Simulation summary

Compound & Symmetry & System & Theory & Remark & Result & experiment \\
\hline
orthorhombic HfIn$_2$ & Cmmm & (0 1 0) face, 20.2 Å thick film & rMS-RPBEl & - & N(E) within ~0.2 eV of E$_F$ 0.379 states/eV per atom & - \\
rhombohedral ZrTa$_2$Ir$_2$Ga$_2$ & R$\bar{3}$m & neutral Ir antisite on the Ta site, 28-atom cell, chemical potentials of the pure elements & PBEsol & - & energy of formation -0.23 eV & - \\
tetragonal Cs$_4$RbCuO$_2$Se & P4/mmm & Ba dopant on a Rb site, site fraction 1/4 & r²SCANh & - & theoretical widest band gap in the vicinity of the Fermi level 1.241 eV; net spin magnetization integrated over the cell 1 Bohr magnetons; largest local magnetic moment (spin contribution) 0.030 Bohr magnetons & - \\
tetragonal Ta$_2$Co & I4/mcm & Fe dopant on a Co site, site fraction 1/8 & SevenNet-0 (machine-learned potential) & - & substitutional energy 0.07 eV & - \\
cubic MoAl$_{12}$ & Im$\bar{3}$ & - & HSE06 & doubtful & N(E) within ~0.4 eV of E$_F$ 0.252 states/eV per atom & - \\
tetragonal FePd$_2$Au & P4/mmm & (1 1 0) face, 3.9 Å thick film & PBEsol & - & magnetic moment 1.00 μB per atom & - \\
andalusite (Al$_2$SiO$_5$) & - & H dopant on an O site (site 4 of 4), site fraction 1/20 & PBEsol & - & net spin magnetization integrated over the cell 1 Bohr magnetons; largest local magnetic moment (spin contribution) 0.154 Bohr magnetons & - \\
chalcopyrite copper gallium diselenide & - & C dopant on a Ga site, site fraction 1/8 & AK13 & - & theoretical widest band gap in the vicinity of the Fermi level 0.525 eV; theoretical E$_{gap}$ (HOMO-LUMO) 0.000 eV & undoped CuGaSe2 (I-42d): band gap = 1.6 eV \\
tetragonal Ag$_3$Al$_5$ & P4mm & neutral Al antisite on the Ag site (site 2 of 3), supercell size: 32 atoms & r2SCAN & - & average outward breathing displacement of the defect's nearest neighbours -0.020 angstrom; largest displacement magnitude among host-lattice atoms 0.042 angstrom & - \\
orthorhombic Lu$_3$Ru$_2$Ge$_3$ & Cmcm & - & HSE06 & doubtful: it includes the strain energy of another functional's geometry & formation energy -0.89 eV per atom & - \\
tetragonal MgLa$_{12}$In$_3$ & P4/mmm & neutral La vacancy defect (site 4 of 5), 32-atom cell, chemical potentials of the pure elements & HSE06 & doubtful: it includes the strain energy of another functional's geometry & energy of formation 1.26 eV & - \\
tetragonal LaCu$_2$Sb$_2$Se$_2$O$_4$ & I4/mmm & Au dopant on a Cu site, site fraction 1/8 & rVV10 & - & substitutional energy 0.77 eV & - \\
monoclinic thallium tetracyanoborate (TlBC$_4$N$_4$) & C2/c & Si dopant on a C site, site fraction 1/16 & LDA & doubtful: it includes the strain energy of another functional's geometry & substitutional energy 1.31 eV & - \\
orthorhombic Nb$_2$WTiO$_8$ & Cmmm & (1 0 0) face, 6.8 Å thick film & HSEsol & - & theoretical band gap 0.00 eV & - \\
triclinic ordered SrHf$_{0.75}$Ti$_{0.25}$O$_3$ & P$\bar{1}$ & neutral Sr vacancy defect (8-fold site), 40-atom cell, chemical potentials of the pure elements & vdW-DF2 & doubtful: it includes the strain energy of another functional's geometry & energy of formation 8.78 eV & - \\
CrFeCo2 & I-4m2 & - & MEAM (force field) & - & C$_{44}$ 74.63 GPa; ν$_{VRH}$ 0.366; polycrystalline longitudinal elastic wave velocity v$_l$ 5.818 km/s; transverse wave speed c$_T$ in a polycrystalline solid 2.678 km/s; elastic Debye temperature θ$_D$ 399.1 K & - \\